Calculated properties

H-terminated Si(001)-(2×1) with rebonded SB steps, reaction H* + H* → H2(g) (recombinative desorption) at the two atoms of the upper terrace's last dimer (Si-H and Si-H), 4.73 nm² surface cell by transition-state theory on HSE06-D3(BJ)//r2SCAN+rVV10 (remark: r2SCAN+rVV10 missed its lab check on barriers; a bare dimer is flat rather than buckled in some state) → log10(k/s⁻¹) at 400 °C -5.4, log10(k/s⁻¹) at 600 °C -1.0, log10(k/s⁻¹) at 800 °C 1.7, log10(k/s⁻¹) at 1000 °C 3.6
α-cristobalite SiO2(101) with 4.9 single silanols per nm², reaction Mo(CO)6 → Mo(CO)5* + CO (neutral ligand's displacement), 1.63 nm² cell by transition-state theory on HSE06-D3(BJ)//r2SCAN+rVV10 (remark: not checked against measurements) → common logarithm of the rate constant in s⁻¹ for the adsorbed reactant to cross the barrier at 300 °C 1.1, common logarithm of the rate constant in s⁻¹ for the adsorbed reactant to cross the barrier at 400 °C 2.9
otherwise clean Si0.75Ge0.25(001)-2×1, strained to the lattice of Si (−1.0%), reaction H* + H* → H2(g) (recombinative desorption) at the two atoms of one dimer (Si-H and Si-H), 2.36 nm² cell by transition-state theory on RPBE//r2SCAN+rVV10 (remark: r2SCAN+rVV10 missed its lab check on barriers; one random arrangement of the alloy) → log10(k/s⁻¹) at 400 °C -3.2, log10(k/s⁻¹) at 600 °C 0.7, log10(k/s⁻¹) at 800 °C 3.1, log10(k/s⁻¹) at 1000 °C 4.7
otherwise clean pseudomorphic Si0.5Ge0.5(001)-2×1 on Si (−2.0% in-plane strain), reaction H* + H* → H2(g) (recombinative desorption) at the two atoms of one dimer (Si-H and Ge-H), 2.36 nm² surface cell by transition-state theory on HSE06-D3(BJ)//r2SCAN+rVV10 (remark: r2SCAN+rVV10 missed its lab check on barriers; a higher saddle may lie on the way; one random arrangement of the alloy; other bonds change too; the reference surface relaxed to a lower form; the surface rearranged as it relaxed) → log10(k/s⁻¹) at 400 °C -1.4, log10(k/s⁻¹) at 600 °C 2.1, log10(k/s⁻¹) at 800 °C 4.2, log10(k/s⁻¹) at 1000 °C 5.7
a-Ta2O5 with 4.7 OH/nm², reaction O-H* + O-Hf(NMe2)3* → (O)2Hf(NMe2)2* + HNMe2 (later ligand exchange; following O-H* + Hf(NMe2)4 → O-Hf(NMe2)3* + HNMe2; the grafted Hf is bonded to one O and one OH of the surface), 1.27 nm² surface cell by transition-state theory on r2SCAN+rVV10 (remark: this method missed its lab check on barriers; one patch of a glass that a learned potential made; the products lie above the transition state) → log10 k_IS→TS (k in s⁻¹, IS = start of the path) at 100 °C 3.7, log10 k_IS→TS (k in s⁻¹, IS = start of the path) at 200 °C 5.6, log10 k_IS→TS (k in s⁻¹, IS = start of the path) at 300 °C 6.8, log10 k_IS→TS (k in s⁻¹, IS = start of the path) at 400 °C 7.7
(0001) surface of β-Si3N4 covered by 6.0 NH2 and 6.0 NH per nm², reaction N-MoCl4* + N2H4 → N-MoCl3(NHNH2)* + HCl (co-reactant's ligand exchange; following N-H* + MoCl5 → N-MoCl4* + HCl; the grafted Mo is bonded to one N of the surface; one surface proton has also moved), 1.50 nm² surface cell by transition-state theory on ωB97M-V//r2SCAN+rVV10 (remark: r2SCAN+rVV10 missed its lab check on barriers; a lower path may exist; the products lie above the transition state; the saddle may be that of another motion) → common logarithm of the rate constant in s⁻¹ for the adsorbed reactant to cross the barrier at 400 °C 5.3
Ge(100)-(2×1), with one Cl on each dimer atom, etch step (*Ge)2(*GeCl)GeCl + H2O(g) + H2O(g) → (*Ge)2(*GeCl)Ge(OH) + HCl(g) + H2O(g) (H2O replacing Cl, with a second H2O as the proton's relay), 1.28 nm² cell by transition-state theory on HSE06-D3(BJ)//r2SCAN+rVV10 with a CCSD(T) cluster correction (remark: r2SCAN+rVV10 missed its lab check on barriers; a higher saddle may lie on the way; a lower path may exist; the products lie above the transition state; the saddle may be that of another motion) → log10 of the rate constant in s⁻¹ for passage from the adsorbed state through the TS at 25 °C -4.4, log10 of the rate constant in s⁻¹ for passage from the adsorbed state through the TS at 250 °C 2.3, log10 of the rate constant in s⁻¹ for passage from the adsorbed state through the TS at 600 °C 5.7
hydroxylated α-Al2O3(0001) with 15.3 bridging OH/nm², reaction O-H* + O-AlMeCl* → (O)2AlCl* + CH4 (later ligand exchange; following O-H* + AlMe2Cl → O-AlMeCl* + CH4; the grafted Al is bonded to one O and two OH of the surface), 1.37 nm² surface cell by transition-state theory on rev-vdW-DF2//r2SCAN+rVV10 (remark: r2SCAN+rVV10 missed its lab check on barriers) → log10(k/s⁻¹) at 100 °C 6.7, log10(k/s⁻¹) at 200 °C 8.0, log10(k/s⁻¹) at 300 °C 8.8, log10(k/s⁻¹) at 400 °C 9.4
clean Ge-terminated Si(001)-(2×1), reaction As (adatom) + Ge (top layer) → As (top layer) + Ge (adatom) (an adatom's exchange into the top layer), 2.36 nm² surface cell by transition-state theory on rev-vdW-DF2//r2SCAN+rVV10 (remark: not checked against measurements) → log10(k/s⁻¹) at 400 °C 8.6, log10(k/s⁻¹) at 600 °C 9.6, log10(k/s⁻¹) at 800 °C 10.2, log10(k/s⁻¹) at 1000 °C 10.6
otherwise H-terminated GaN(0001), reaction CH3* + H* → CH4(g) (recombinative desorption) at two neighbouring top atoms (Al-CH3 and Ga-H), H-covered to 0.75 monolayer, 1.05 nm² periodic surface cell by transition-state theory on r2SCAN+rVV10 (remark: this method missed its lab check on barriers) → log10(k/s⁻¹) at 700 °C 1.7, log10(k/s⁻¹) at 900 °C 3.6, log10(k/s⁻¹) at 1100 °C 5.0
clean Si(001)-2×1, with one P atom just under the site, reaction SiH2Cl2(g) → SiHCl2* + H* (dissociative adsorption) at the two atoms of one dimer (bare Si and bare Si), 2.36 nm² cell by transition-state theory on r2SCAN+rVV10 (remark: this method missed its lab check on barriers) → common logarithm of the rate constant in s⁻¹ for the adsorbed reactant to cross the barrier at 800 °C 11.0, common logarithm of the rate constant in s⁻¹ for the adsorbed reactant to cross the barrier at 1000 °C 11.1
Al(111) surface, no adsorbates or surface termination groups, reaction Mo(CO)6 → Mo(CO)5* + CO* (dissociative adsorption), 1.10 nm² surface cell by transition-state theory on rev-vdW-DF2//r2SCAN+rVV10 (remark: r2SCAN+rVV10 missed its lab check on barriers) → common logarithm of the rate constant in s⁻¹ for the adsorbed reactant to cross the barrier at 300 °C 6.2, common logarithm of the rate constant in s⁻¹ for the adsorbed reactant to cross the barrier at 400 °C 7.1
clean (101) facet of anatase TiO2, reaction HfCl3* → HfCl2* + Cl* (further dissociation; following HfCl4 → HfCl3* + Cl*; the grafted Hf is bonded to three O of the surface), 1.16 nm² surface cell by transition-state theory on HSE06-D3(BJ)//r2SCAN+rVV10 (remark: not checked against measurements) → log10(k/s⁻¹) at 100 °C 11.1, log10(k/s⁻¹) at 200 °C 11.3, log10(k/s⁻¹) at 300 °C 11.5, log10(k/s⁻¹) at 400 °C 11.6
otherwise clean silicon (001)-2×1 surface with one tin atom just beneath the site, reaction H* + H* → H2(g) (recombinative desorption) at the two atoms of one dimer (Si-H and Si-H), 2.36 nm² surface cell by transition-state theory on r2SCAN+rVV10 (remark: this method missed its lab check on barriers) → log10(k/s⁻¹) at 400 °C -4.6, log10(k/s⁻¹) at 600 °C -0.4, log10(k/s⁻¹) at 800 °C 2.2, log10(k/s⁻¹) at 1000 °C 4.0
Re(0001) + 3.8 Cl nm⁻² (terrace), etch step *ReCl4 + *Cl → ReCl5(g) (the Re is an adatom, and takes Cl from the terrace), 1.05 nm² surface cell by transition-state theory on r2SCAN+rVV10 (remark: not checked against measurements; a higher saddle may lie on the way; the products lie above the transition state) → log10(k/s⁻¹) for barrier crossing at 25 °C 0.2, log10(k/s⁻¹) for barrier crossing at 250 °C 5.5, log10(k/s⁻¹) for barrier crossing at 600 °C 8.3
H-terminated Si0.25Ge0.75(001)-(2×1) apart from the reaction site, reaction Cl* + H* → HCl(g) (recombinative desorption) at the two atoms of one dimer (Si-Cl and Si-H), 2.51 nm² surface cell by transition-state theory on r2SCAN+rVV10 (remark: this method missed its lab check on barriers; one random arrangement of the alloy; the products lie above the transition state) → log10(k/s⁻¹) at 300 °C -10.2, log10(k/s⁻¹) at 400 °C -6.6, log10(k/s⁻¹) at 500 °C -3.9